Calculated properties

crystal, system, method, remark, result
"In-Ga-Zn oxide (amorphous, 2:1:1 metal atomic ratio)", "In atom (bonded to 6 O at 2.07 to 2.54 Å), defect-free quenched configuration #3", HSE06 on r2SCAN geometries, "such values missed their lab check, which had only other elements; a learned potential made the glass", ¹¹⁵In quadrupole coupling C_Q (eQV_zz/h) -318 MHz
amorphous In-Zn oxide (In:Zn = 1:2), "In atom (bonded to 5 O; 2.23 Å from the defect) at an O vacancy (charge +2; the missing O was bonded to 2 In and 2 Zn; nearest metals In at 2.2 Å, Zn at 2.3 Å, Zn at 2.4 Å, In at 2.6 Å and Zn at 3.4 Å)", LAK on r2SCAN geometries, "such values missed their lab check, which had only other elements; a learned potential made the glass; includes a lasting rearrangement of the glass", ¹¹⁵In quadrupole coupling C_Q (eQV_zz/h) -184 MHz
amorphous In-Ga oxide (In:Ga = 3:1), "In atom (bonded to 5 O at 2.12 to 2.34 Å), defect-free, quenched sample 3", LAK on r2SCAN geometries, "such values missed their lab check, which had only other elements; a learned potential made the glass", ¹¹⁵In quadrupole coupling C_Q (eQV_zz/h) -176 MHz
"In-Ga-Zn oxide (amorphous, 2:2:1 metal atomic ratio)", "In atom (bonded to 6 O; 2.92 Å from the defect) at interstitial H (charge -1; as H on metal; nearest metals In at 1.8 Å, Ga at 2.7 Å, In at 2.9 Å, Ga at 3.3 Å and Ga at 3.7 Å)", LAK on r2SCAN geometries, "such values missed their lab check, which had only other elements; a learned potential made the glass; usually not the lowest form at this charge; includes a lasting rearrangement of the glass", ¹¹⁵In quadrupole coupling C_Q (eQV_zz/h) -279 MHz
a-InGaZnO4 (cooling rate 3 K/ps), "In atom (bonded to 6 O; 3.94 Å from the defect) at an O vacancy holding one H (charge +1; as H on metal; the missing O was bonded to 1 Ga and 2 Zn; nearest metals Ga at 1.5 Å, Zn at 2.0 Å, Zn at 2.6 Å, Ga at 2.9 Å and Ga at 2.9 Å)", LAK on r2SCAN geometries, "such values missed their lab check, which had only other elements; a learned potential made the glass; includes a lasting rearrangement of the glass", ¹¹⁵In quadrupole coupling C_Q (eQV_zz/h) -252 MHz
"In-Ga-Zn oxide (amorphous, 2:1:2 metal atomic ratio)", "In atom (with a share of the trapped electrons; neighbours O at 2.12, 2.13, 2.16 and 2.26 Å; nearest metal Zn at 3.07 Å; 1.88 Å from the defect) at an O vacancy (charge 0; the missing O was bonded to 3 In; nearest metals In at 1.8 Å, In at 1.9 Å, In at 2.5 Å, In at 3.2 Å and Zn at 3.5 Å)", r2SCAN meta-GGA, "such values missed their lab check, which had only other elements; a learned potential made the glass", ¹¹⁵In quadrupole coupling C_Q (eQV_zz/h) -67 MHz; η (EFG) 0.47
amorphous InZnO_x (In/Zn = 1/5), "In atom (bonded to 5 O at 2.06 to 2.30 Å), defect-free quenched configuration #1", r2SCAN meta-GGA, "such values missed their lab check, which had only other elements; a learned potential made the glass", ¹¹⁵In quadrupole coupling C_Q (eQV_zz/h) -221 MHz; η (EFG) 0.71
amorphous In-Ga-Zn oxide (In:Ga:Zn = 3:1:1), "In atom (bonded to 5 O; 2.54 Å from the defect) at interstitial H (charge -1; as a hydroxyl; nearest metals In at 2.4 Å, In at 2.5 Å, In at 2.9 Å, Ga at 2.9 Å and Ga at 3.3 Å)", r2SCAN meta-GGA, "such values missed their lab check, which had only other elements; a learned potential made the glass; metals trap two of the electrons, and in HSE06 such forms are almost never as stable as charge +1", ¹¹⁵In quadrupole coupling C_Q (eQV_zz/h) 405 MHz; η (EFG) 0.34
"In-Ga-Zn oxide (amorphous, 3:2:1 metal atomic ratio)", "In atom (bonded to 6 O at 2.05 to 2.27 Å), defect-free quenched configuration #1", HSE06 on r2SCAN geometries, "such values missed their lab check, which had only other elements; a learned potential made the glass", ¹¹⁵In quadrupole coupling C_Q (eQV_zz/h) 214 MHz
"In-Ga-Zn oxide (amorphous, 1:1:4 metal atomic ratio)", "In atom (bonded to 5 O; 2.64 Å from the defect) at interstitial H (charge -1; as a hydroxyl; nearest metals Ga at 2.5 Å, Zn at 2.6 Å, Zn at 2.6 Å, In at 2.6 Å and Zn at 2.7 Å)", HSE06 on r2SCAN geometries, "such values missed their lab check, which had only other elements; a learned potential made the glass; it may ionize in a larger cell; metals trap two of the electrons, and in HSE06 such forms are almost never as stable as charge +1", ¹¹⁵In quadrupole coupling C_Q (eQV_zz/h) 182 MHz
amorphous In-Ga-Zn oxide (In:Ga:Zn = 5:1:3), "In atom (bonded to 6 O at 2.12 to 2.38 Å), defect-free, quenched sample 1", r2SCAN with semicore states, "such values missed their lab check, which had only other elements; a learned potential made the glass; the sign means little, as η is near 1", ¹¹⁵In quadrupole coupling C_Q (eQV_zz/h) 148 MHz
amorphous InZnO_x (In/Zn = 1/1), "In atom (bonded to 5 O; 3.02 Å from the defect) at an O vacancy holding one H (charge +1; as H on metal; the missing O was bonded to 1 In and 3 Zn; nearest metals Zn at 1.9 Å, Zn at 2.0 Å, Zn at 2.1 Å, Zn at 2.7 Å and In at 3.0 Å)", LAK on r2SCAN geometries, "such values missed their lab check, which had only other elements; a learned potential made the glass; includes a lasting rearrangement of the glass", ¹¹⁵In quadrupole coupling C_Q (eQV_zz/h) 157 MHz